Simulation summary

| Crystal | Space group | System | Functional | Remark | Result |
|---|---|---|---|---|---|
| C4Hf5N2Ti | #12 | - | DFT (PBEsol) | - | DOS within ~0.4 eV of EF 0.178 states/eV per atom |
| AgAl4Co2Ru | #139 | - | BEEF-vdW | - | ΔEf -0.4 eV/atom |
| Ta3W4 | #139 | - | DFT (PBEsol) | without LO-TO splitting | highest phonon wavenumber at q = 0 (without LO–TO splitting) 206 cm^-1 |
| MgSTe3Zn3 | #160 | - | DFT (r2SCAN) | - | ΔEf -0.7 eV/atom |
| InNi5 | P-62m | - | DFT (PBEsol) | - | volume 12 Å³/atom |
| TaWMo2S8 | P3m1 | - | rVV10 | - | bulk elastic modulus 58 GPa |
| GaAl3BN5 | Cm | - | hybrid DFT (HSE06) | - | calculated Eg (direct) 4.772 eV |
| Ag2Cu3Sn | #38 | - | PET-OMAD-S (machine-learned potential) | - | Voigt–Reuss–Hill shear modulus 32.51 GPa; Young's modulus (Voigt–Reuss–Hill average) 89.12 GPa; Voigt-Reuss-Hill Poisson ratio ν_VRH 0.371; polycrystalline longitudinal elastic wave velocity vl 4.022 km/s; shear sound speed (polycrystalline) 1.824 km/s; Debye temperature ΘD from the average sound velocity 249.0 K |
| wurtzite BeO | - | under uniaxial strain of -2.4% in the [1-100] direction | DFT (r2SCAN) | - | hole effective mass (harmonic mean over directions) 1.111 mₑ; strain energy per atom 5.466 meV/atom; uniaxial stress (tension positive) -10.18 GPa |
| zincblende SiSn | - | - | hybrid DFT (HSE06) | - | calculated E_gap 1.1 eV |
| NaSbO3 | Cmcm | +2% uniaxial strain along [010], other dimensions held | DFT (r2SCAN) | - | mean nearest-neighbour (NN) spacing 2.067 Å; shortest Sb–X distance (X in the first shell) 1.979 Å; longest center-to-vertex distance in the Sb coordination polyhedron 2.003 Å |
| AlCoSc2 | #123 | in the Sc2CoIn lattice | DFT (PBEsol) | - | M_orb for the most magnetic atomic species 0.036 μ_B |
| LaNO2Ti | #51 | - | DFT (r2SCAN) | - | cell parameter a 5.621 Å; lattice parameter b 3.854 Å; c-axis length 5.682 Å; density 6.279 g/cm³; mean nearest-neighbour (NN) spacing 2.082 Å |
| Cd5HgS3Te3 | #8 | (001)-plane biaxial strain: -0.8% | LAK | - | calculated E_gap 0.8 eV |
| FeIr6Ti | #187 | - | DFT (r2SCAN) | not the ground state | density 18.59 g/cm³; mean nearest-neighbour (NN) spacing 2.681 Å; cell parameter a 5.454 Å; c-axis length 4.358 Å; average of the 12 shortest interatomic distances from the Fe site 2.698 Å |
| INU | #129 | - | MS-B86bl | - | largest single-site spin moment (m_max) 1.961 μ_B |